First-principles data

Crystal; Space group; System; Functional; Remark; Result
monoclinic (P21/c) HfO₂ with Nb on 12.5% of cation sites and N on 6.25% of anion sites; -; stress-free, one quasi-random Hf28Nb4O60N4 cell; DFT-PBEsol; -; "mean static permittivity (at fixed strain) 20.6; lowest principal static permittivity (at fixed strain) 16.3; middle principal static permittivity (at fixed strain) 22.1; highest principal static permittivity (at fixed strain) 23.3"
Ir; Fm-3m, #225; complex formed by two interstitial nitrogen atoms, 108-site supercell, 2.21 Å apart, sharing 2 host neighbours, each N beside 4 Ir; DFT-r2SCAN; "not checked against measurements; the interaction reaches far, so further shells and periodic images may matter"; binding energy (positive if they attract) -0.489 eV
Ru₂Al₃; I4/mmm, #139; Os2Al3-type structure, in tension along [100], other stresses relaxed; DFT-r2SCAN; -; stiffness of the softest long-wavelength acoustic wave (at 12.5% tensile strain) 30.7 GPa
monoclinic HfO₂; P2₁/c, #14; niobium-on-hafnium substitution next to a nitrogen interstitial, charge +2, C1 symmetry, atom: the defect's N, with 2 O, 1 Nb and 1 Hf as neighbours; DFT-r2SCAN; -; "on-site force constant (stiffest axis, with all other atoms held) 27.2 eV/Å²; on-site force constant (middle axis, with all other atoms held) 18.0 eV/Å²; on-site force constant (softest axis, with all other atoms held) 14.2 eV/Å²"
ZrO₂ in the tetragonal P42/nmc structure with B replacing 6.25% of the cations, charge-balanced by vacancies on 1.56% of the O sites; -; stress-free, one quasi-random Zr30B2O63 cell; r²SCAN+rVV10; the tetragonal cell is distorted, and is tetragonal only on average; "density 5.822 g/cm³; effective polar phonon frequency 274 cm-1"
a-InGaZnO₄ at a low density of 5.53 g/cm³; -; "O atom (bonded to 1 In and 2 Ga; 2.64 Å from the defect) at an O vacancy (charge 0; the missing O was bonded to 2 In and 1 Ga; nearest metals Ga at 1.8 Å, In at 1.8 Å, In at 2.7 Å, Ga at 2.9 Å and Zn at 3.3 Å)"; LAK on r²SCAN geometries; "such values missed their lab check; a learned potential made the glass"; quadrupole coupling C_Q of ¹⁷O 5.02 MHz
nitrided SiO2 on Si0.75Ge0.25(110) strained to Si; -; "Si atom (bonded to 2 O at 1.60 to 1.61 Å and 2 N at 1.69 to 1.73 Å; 0.8 Å into the amorphous SiO2 from the interface) in a stack"; DFT-HSE06; one small model of the interface; intrinsic-atomic-orbital (IAO) charge of Si (ground state) 1.67 e
amorphous Al2O3 with 7.2 OH per nm²; -; reaction OH* + ethanedithiol → C2H5S2* + H2O (ethanedithiol = 1,2-ethanedithiol), 1.11 nm² cell, gas at 10 Pa; transition-state theory on r²SCAN+rVV10; "this method missed its lab check on sticking probabilities; one patch of a glass that a learned potential made; the slab has a lower form"; "Arrhenius activation energy of the reaction from the adsorbed state (250 °C) 0.53 eV; log10 of the prefactor of the reaction from the adsorbed state in s⁻¹ (250 °C) 11.4; log10 of the rate constant of the reaction from the adsorbed state in s⁻¹ (250 °C) 6.3; log10 of the reverse rate constant in s⁻¹ (250 °C) 10.6; log10 of the reaction probability per collision (250 °C) -2.6"
In-Ga-Zn oxide (amorphous, 1:3:6 metal atomic ratio); -; "Ga atom (neighbours O at 1.79, 1.86 and 1.86 Å; nearest metal Zn at 2.55 Å; 1.63 Å from the defect) with the most spin in its sphere at an O vacancy (charge +1; the missing O was bonded to 1 Ga and 2 Zn; nearest metals Ga at 1.6 Å, Zn at 1.7 Å, Zn at 2.6 Å, Ga at 3.0 Å and Zn at 3.7 Å)"; LAK on r²SCAN geometries; "a learned potential made the glass; this form is never the stable one in HSE06"; "net s spin on the atom (in its PAW sphere) 0.052 electrons; net p spin on the atom (in its PAW sphere) 0.095 electrons; net d spin on the atom (in its PAW sphere) 0.014 electrons"
an isolated pair of neutral Ga and Sb atoms; -; lowest electronic state found, spin-unrestricted; scalar-relativistic r²SCAN; -; "net number of unpaired spins (1.4 Å apart) 0.00; net number of unpaired spins (1.5 Å apart) 0.00; net number of unpaired spins (1.6 Å apart) 0.00; net number of unpaired spins (1.8 Å apart) 0.00; net number of unpaired spins (2 Å apart) 0.00; net number of unpaired spins (2.2 Å apart) 2"
bare Ru(0001); -; "reaction triazole → C2H2N3* + H* (by N-H scission; triazole = 1,2,4-triazole), 1.01 nm² cell, gas at 10 Pa"; transition-state theory on optB88-vdW//r²SCAN+rVV10; "r2SCAN+rVV10 missed its lab check on sticking probabilities; with estimated vibrations"; log10 of the rate constant of the reaction from the adsorbed state in s⁻¹ (250 °C) 11.0
In-Ga-Zn oxide (amorphous, 2:3:1 metal atomic ratio); -; "In atom (bonded to 5 O; 2.83 Å from the defect) at an O vacancy holding two H (charge +2; as one H on metal and a hydroxyl; the missing O was bonded to 2 In, 1 Ga and 1 Zn; nearest metals Ga at 1.8 Å, In at 2.2 Å, Zn at 2.5 Å, In at 2.5 Å and In at 3.6 Å)"; DFT-r2SCAN; "not checked against measurements; a learned potential made the glass; without the cell's charged background, about 0.2 eV higher per unit of positive charge; with the core hole its sign may differ"; "initial-state In 1s binding-energy shift (relative to its element's mean in the defect-free film) 0.43 eV; initial-state In 1s binding-energy shift (relative to the same atom without the defect) 0.47 eV"
interstitial H in amorphous In-Ga-Zn oxide (In:Ga:Zn = 2:2:1); -; 168-atom sample no. 6; HSE06 (relaxed in HSE06); "a learned potential made the glass; the activation energy is too high, to judge by measurements; corrected for the glass's own relaxation"; long-range migration barrier from the deepest site (charge +1) 1.25 eV
hydrogen-passivated germanium (111) surface; -; "reaction Ge2H6(g) + H* → GeH3* + GeH4(g) (exchange with a surface group; the molecule's Ge atom gives one of its own H atoms to the leaving group, and takes the surface's) at a surface Ge atom, 1.25 nm² cell"; HSE06-D3(BJ)//r²SCAN+rVV10; not checked against measurements; "adsorption energy before reaction (negative if bound) -0.37 eV; reaction energy (from the separated reactants to the separated products) -0.40 eV; reaction energy (from the separated reactants to the adsorbed products, before desorption) -0.62 eV; desorption energy of the gaseous product 0.22 eV"
wurtzite GaN; P63mc; Mn on Ga's site, charge 0, spin 2, about C3v symmetry, nucleus: N with 1 Mn at 1.91 Å and 3 Ga at 1.97 to 1.98 Å, 1.91 Å from the atom with the most spin; r²SCAN on HSE06 geometries; -; "quadrupole coupling eQVzz/h of ¹⁴N 0.82 MHz; net spin on the atom (in its Voronoi cell) -0.062 electrons"
gas-phase ion-pair formation e⁻ + SnMe3(SiH3) → SnMe3⁺ + SiH3⁻ + e⁻; -; -; B2GP-PLYP-D3(BJ)//ωB97X-D3(BJ); not checked against measurements; thermochemical threshold energy at 0 K 7.93 eV
the second transition state in the aqueous cleavage of the Si-O bond of SiH(OSiH3)2-OSiH3 (a cluster model of hydrogen silsesquioxane) by HF; -; "3 further explicit waters, etchant at 1 mol/L, associative path; at this point: H transfer"; ωB97M-V/SMD//B3LYP-D4; -; "Si-O Wiberg bond order (bond to the leaving group) 0.42; intrinsic atomic orbital charge on the central Si 1.66 e; intrinsic atomic orbital charge on the leaving O -0.91 e"
Q³ α-cristobalite SiO₂(101) surface (4.9 SiOH nm⁻²); -; band of the antisymmetric Hf-Cl stretch of Cl bonded to Hf (one mode per cell) at the reacting site before the step O-HfCl3* + H2S → O-HfCl2(SH)* + HCl (earlier: HfCl4 binds at O-H and loses Cl as HCl), 1.6 nm² cell; DFT-PBEsol; "not checked against measurements; less sure, as it couples to atoms that were held; rough, from few k-points"; infrared intensity (per cell, summed over both in-plane directions) 140 km/mol
c-Si; -; magnesium on a lattice site, charge -1, spin 1/2, about C3v symmetry, nucleus: Si with 3 Si at 2.32 to 2.34 Å and 1 Mg at 2.51 Å, 4.17 Å from the atom with the most spin, mean of 3 alike; DFT-HSE06; -; "net spin on the atom (in its Voronoi cell) 0.030 electrons; net s spin on the atom (in its PAW sphere) 0.001 electrons; net p spin on the atom (in its PAW sphere) 0.012 electrons; net d spin on the atom (in its PAW sphere) 0.001 electrons"
amorphous In-Ga-O with In:Ga = 1:2; -; "Ga atom (bonded to 4 O; to 5 O without the defect; 2.49 Å from the defect) at an O vacancy holding two H (charge +2; as one H on metal and a hydroxyl; the missing O was bonded to 1 In and 2 Ga; nearest metals Ga at 1.8 Å, In at 2.1 Å, Ga at 2.2 Å, In at 3.3 Å and Ga at 3.6 Å)"; DFT-r2SCAN; "such values missed their lab check; a learned potential made the glass; the structure isn't a minimum in HSE06"; "quadrupole coupling C_Q of ⁷¹Ga 28.9 MHz; field-gradient asymmetry η 0.86"
Ir self-diffusion along the coincidence interface of Ir(111) with N-terminated WC-type TaN(0001); -; matched at 16:13 surface cells, rotated by 13.9°, TaN strained by 2.7% and 2.7%; DFT-PBEsol; "the same calculation in r2SCAN missed its lab check; an idealized interface"; "formation energy of the Ir vacancy 0.90 eV; formation energy of the Ir self-interstitial -0.07 eV"
the gas-phase dissociative electron attachment e⁻ + HOF → OH + F⁻; -; -; r²SCAN-D4//ωB97X-D3(BJ); not checked against measurements; thermochemical threshold energy at 0 K -1.29 eV
amorphous Si₃N₄ with surface densities of 4.3 NH₂ and 4.3 NH per nm²; -; "reaction [C2H3O2]* + Ru(tmm)(CO)3 → [C2H3O2]Ru(tmm)(CO)2* + CO (Ru(tmm)(CO)3 = tricarbonyl(trimethylenemethane)ruthenium) at a full inhibitor layer of acetic acid (bound by AcOH + NH2* → C2H3O2* + NH3; 4.3 per nm²), less one molecule per cell,, 1.16 nm² cell"; r²SCAN+rVV10; "not checked against measurements; an unconfirmed saddle; its edge-sharing tetrahedra may be unusually reactive; one patch of a glass that a learned potential made; the slab has a lower form"; "transition-state energy (relative to the separated reactants) 1.07 eV; activation barrier (from the adsorbed state) 1.77 eV"
reaction Ni(acac)2* + H* → Ni(acac)* + Hacac* on Ni/Si-terminated NiSi(111) precovered with 2.6 H per nm²; -; 1.54 nm² cell, Hacac: acetylacetone (enol), acac: acetylacetonate; RPBE//rev-vdW-DF2; "only an estimate, as no saddle converged; it binds differently on the clean surface; the clean surface's cell may differ in width; the clean surface's value is doubtful"; energy of the transition state less that on the clean surface, both relative to the gas 1.59 eV